α-quartz SiO2 in P3221, carbon substituting for oxygen (C_O), total spin moment of 2 μB in the 0 charge state and 1 μB in the -1 charge state
functional: HSE06
remark: from an extrapolated curve; such barriers missed their lab check, and real ones can be far lower
electron capture barrier E_b (classical, CCD, initial charge state q = 0): 0.41 eV

monoclinic HfO2, fluorine–hydrogen defect pair (F_O–H_i), on O bonded to 3 Hf at 2.08 Å on average, magnetization 0 μB per cell at charge +2 and 1 μB per cell at charge +1
functional: HSE06
remark: one charge is never the lowest (negative U); the pair isn't bound at some charges; from an extrapolated curve; such barriers missed their lab check, and real ones can be far lower
electron capture barrier E_b (classical, CCD, initial charge state q = +2): 0.07 eV
Marcus activation energy for electron capture by the defect in charge state +2: 0.08 eV

ZnGaInO4 in P2/m, selenium substituting for oxygen (Se_O), no cation disorder, O site with first shell of 1 Ga + 3 In at mean distance 2.15 Å, net spin moment 0 μB in charge state +4 and 1 μB in charge state +3
functional: r2SCAN
remark: it has rearranged away from the named sites; one charge is never the lowest (negative U); an unsure charge correction; the carrier changes its orbital on the way; from an extrapolated curve; such barriers missed their lab check, and real ones can be far lower
electron capture barrier E_b (classical, CCD, initial charge state q = +4): 0.01 eV
Marcus activation energy for electron capture by the defect in charge state +4: 0.04 eV
classical hole capture barrier at charge +3 from the configuration coordinate diagram: 0.25 eV
Marcus barrier for valence-band hole capture by the +3 charge state: 0.20 eV

Si, monovacancy (V_Si), total spin moment of 1 μB in the -1 charge state and 0 μB in the -2 charge state
functional: r2SCAN
remark: the spin is unsure; a lower electronic state was found; one vibration describes it poorly; such barriers missed their lab check, and real ones can be far lower
electron capture barrier E_b (classical, CCD, initial charge state q = -1): 0.10 eV

β-Si3N4, manganese substituting for silicon (Mn_Si), total spin moment of 3 μB in the 0 charge state and 4 μB in the -1 charge state
functional: HISS
remark: such barriers missed their lab check, and real ones can be far lower
classical hole capture barrier at charge -1 from the configuration coordinate diagram: 0.22 eV
Marcus barrier for valence-band hole capture by the -1 charge state: 0.14 eV

4H-SiC, fluorine substituting for carbon (F_C), hexagonal C site, spin moment 1 μB in charge state 0 and 0 μB in charge state -1, metastable in charge state 0
functional: DD-r²SCAN
remark: such barriers missed their lab check, and real ones can be far lower
electron capture barrier E_b (classical, CCD, initial charge state q = 0): 0.00 eV
Marcus activation energy for electron capture by the defect in charge state 0: 0.01 eV

GaN, germanium substituting for nitrogen (Ge_N), spin state with total moment 1 μB for defect charge +4 and 2 μB for defect charge +3, metastable form of the defect at charge +4
functional: r2SCAN
remark: it has rearranged away from the named sites; one charge is never the lowest (negative U); the same atoms are lower as another defect; the spin is unsure; a lower electronic state was found; one vibration describes it poorly; one charge would lose its carrier to a band; from an extrapolated curve; such barriers missed their lab check, and real ones can be far lower
electron capture barrier E_b (classical, CCD, initial charge state q = +4): 0.31 eV

zincblende SiGe, palladium substituting for silicon (Pd_Si), alloy with ordered site occupancy, spin-only moment 1 μ_B at charge state -1, 0 μ_B at charge state -2
functional: HISS
remark: the spin is unsure; from an extrapolated curve; such barriers missed their lab check, and real ones can be far lower
classical hole capture barrier at charge -2 from the configuration coordinate diagram: 1.64 eV